Calculated properties

compound	space group	system	theory	remark	result
Sb_3/ZnO(10-10) (wurtzite, bare surface)	-	lowest in energy among the heaped or upright isomers	r²SCAN+rVV10	-	shortest Sb-Sb bond length in the cluster 2.70 Å; shortest adsorbate–O(surface) distance 2.04 Å; Q_Bader of the cluster 0.47 e; Σm_Hirshfeld over the cluster atoms (spin only) 0.8 Bohr magnetons; binding energy of the cluster to the surface, relative to the free cluster in the same frozen geometry (positive if bound) 3.10 eV
Ni adatom on freestanding monolayer 1T-PtS2	-	-	HSE06 hybrid DFT	at one charge the adatom has sunk in, nearly as a split interstitial; the same atoms are lower as another defect; such values missed their lab check	charge-state transition level (0/1-) referenced to the VBM 2.15 eV; charge-state transition level (0/1-) under the CBM 0.54 eV; (0/-1) charge transition level relative to the vacuum level -4.87 eV
CO adsorbed on Ir(111) precovered with 7.8 CO per nm²	-	1.03 nm² cell	optB88-vdW//rev-vdW-DF2	the same calculation in rev-vdW-DF2 missed its lab check on clean surfaces; the layer rearranges into a higher form than its reference, and a lower one may exist	adsorption energy E_ads (negative = bound) -1.61 eV; change in adsorption energy relative to the clean surface (positive = weaker binding) 0.53 eV
baddeleyite-type HfO2	-	rhodium in an interstitial position, lowest-energy configuration for each charge state	r2SCAN meta-GGA	not checked against measurements	charge-state transition level (1+/1-) referenced to the VBM 3.38 eV; pressure derivative of the (+1/-1) level position above the valence-band maximum -1 meV/GPa; d(E_C − E_T)/dp, +1/-1 level 7 meV/GPa
an N dangling bond (backed by two Si) near the interface of Si3N4 on Si(001)	-	0.0 Å into the Si from interface 2, total charge -1, reaction: N-H + H in a bond of the channel → bare N + H2	HISS	one path at one site in one model; the bonds that change differ from those named; the end is hardly a minimum; not checked against measurements	reverse activation energy 0.07 eV; energy of the final state relative to the initial state 1.28 eV
an extra O atom in amorphous Cu50Zr50	-	in one cell, at the highest saddle of the easiest endless path, with nearby atoms Zr 2.04, Zr 2.05, Zr 2.06, Cu 2.07 Å away, without zero-point energy	r2SCAN meta-GGA	not checked against measurements; for H in metallic glasses such barriers are mostly above the measured ones; a learned potential made the glass	per-atom permeation barrier with respect to gaseous triplet O2 -3.94 eV; activation energy of the diffusion coefficient 1.91 eV
zinc-blende ZnSe	F-43m	B on Se's site, charge -1, 2 unpaired electrons, no free-carrier scattering, 1e20 defects/cm³	r²SCAN + T-matrix and Boltzmann transport	this method missed its lab check on dopants that give free carriers; the defect's scattering is probably a little low; leaves out scattering by the defect's spin or reorientation	lattice thermal conductivity at 300 K with defect scattering from force-constant changes only 14.6 W/(m K)
V2N	P-31m	tin in an interstitial position	r2SCAN meta-GGA	-	q_Bader(Sn) -0.89 e; Sn site moment, m(Sn) 0 Bohr magnetons; relaxation volume ΔV_rel 24.5 Å³; shortest Sn-V interatomic distance 2.38 Å
Q³ α-cristobalite SiO2(101) surface (4.9 SiOH nm⁻²)	-	band of the Hf-O stretch of OH bonded to Hf (mixed with the bend of OH bonded to Hf; the lower in wavenumber of 2 such; 2 modes per cell) at the reacting site before the step Hf-O-H* + ZrCl4 → Hf-O-ZrCl3* + HCl (earlier: HfCl4 binds at O-H and loses Cl as HCl, then H2O replaces the grafted group's Cl with OH, releasing HCl (three times)), cell area 1.6 nm²	r²SCAN+rVV10	such values missed their lab check in r2SCAN+rVV10	harmonic band position averaged over modes with intensities as weights 546 cm^-1; harmonic band position after H → D exchange 497 cm^-1
zircon-type HfSiO4	-	substitutional copper impurity at the hafnium site, charge 0, spin 3/2, about Cs symmetry, nucleus: O with 1 Si at 1.64 Å, 1 Cu at 2.02 Å and 1 Hf at 2.27 Å, 2.02 Å from the atom with the most spin	DD-PBE0 on HSE06 geometries	a lower, rearranged state exists; the ground state is unsure	¹⁷O hyperfine coupling (A_xx + A_yy + A_zz)/3 -25.4 MHz; ¹⁷O dipolar hyperfine coupling T (A∥ = a_iso + 2T) -5.18 MHz; ¹⁷O quadrupole coupling constant 5.18 MHz; Voronoi atomic spin population ρ 0.116 electrons
thermal ALD cycle Co(CH2CHCH2)(CO)3 / purge / N2O / purge for Co on Co(0001)	-	doses: 10 Pa for 2 s then 100 Pa for 10 s, with 5 s purges	a mean-field microkinetic model on rev-vdW-DF2 (worse than guessing on published processes)	this model missed its lab check; may miss an oxide, with no Hubbard U; the model has no sink for the precursor's carbon, so any that stays limits growth; saturation is unsure, as dense layers rebuild the surface; rests on which adsorbates are assumed to crowd each other; the precursor may go on decomposing, so the real window may end far lower; the film may be impure	lower bound of the atomic layer deposition temperature window, scanned over 50–400 °C 275 °C
PbZrO3	Pbam	interstitial As, with the pure elements as reservoirs	HSE06 hybrid DFT	a lower state may be missing; an unsure finite-size correction; not checked against measurements	defect formation energy at the valence band maximum (q = +5) -6.49 eV
O interstitial at the SiO2/Si0.5Ge0.5(001) interface (Si0.5Ge0.5 strained to Si)	-	Si0.5Ge0.5 side of interface 2, 0.8 Å in, coordinated by 2 Si when charged 0 and by 2 Si when charged -2	TASK	one site in one model; its rebonding leaves an atom further out short of a bond; not converged with the cell's size; its depth differs with its charge; the same calculation in HSE06 missed its lab check	U_eff = E(q+1) + E(q−1) − 2E(q) at q = -1 -1.78 eV
the product complex of the gas-phase silylation Cu(iPr-amd) + SiHCl3 → Cu(SiCl3) + HiPr-amd	-	singlet; HiPr-amd: N,N'-diisopropylacetamidine, iPr-amd: N,N'-diisopropylacetamidinate	ωB97X-D3(BJ)	-	ΔS(298 K, 1 bar) relative to separated reactants -166.5 J/(mol K); q_Hirshfeld (first reactant fragment) 0.34 e
C on Ga's site with added H near the interface of Al2O3 on GaN(0001)	-	Al2O3/GaN interface 1, gallium-polar (0001) orientation of the GaN, 3.3 Å into the GaN	HSE06 hybrid DFT	one site in one model; the passivant doesn't stay bonded at the defect	net spin moment, q = +2 0.00 Bohr magnetons
non-crystalline Ga-Zn oxide of metal composition Ga:Zn = 5:1	-	Zn atom (bonded to 4 O; 3.53 Å from the defect) at an O vacancy (charge 0; the missing O was bonded to 3 Ga; nearest metals Ga at 1.6 Å, Ga at 1.7 Å, Ga at 2.3 Å, Ga at 3.2 Å and Ga at 3.3 Å)	r2SCAN meta-GGA	not checked against measurements; a learned potential made the glass; includes a lasting rearrangement of the glass; with the core hole its sign may differ	initial-state Zn 1s core-level binding energy shift relative to the Zn average in the defect-free film 0.32 eV; change in the atom's initial-state Zn 1s binding energy on introducing the defect -0.09 eV